DFT results

InGaPBi (P3m1, no. 156) by DFT-r2SCAN → formation energy -0.17 eV/atom
Al5PAsSb3 (Imm2, no. 44), at p = 2 GPa by WC → calculated smallest direct gap 0.851 eV
PbBi2TiO6 (R3, no. 146) by MACE-MPA-0 (machine-learned potential) → elastic constant C44 12.42 GPa, Poisson's ratio (Hill average) 0.447, longitudinal speed of sound in a polycrystal 3.008 km/s, transverse speed of sound in a polycrystal 0.929 km/s, elastic Debye temperature 125.5 K
Na3AgBr3I (Cm, no. 8) by DFT-r2SCAN → mean electronic relative permittivity 2.651, long-wavelength refractive index (mean over directions) 1.628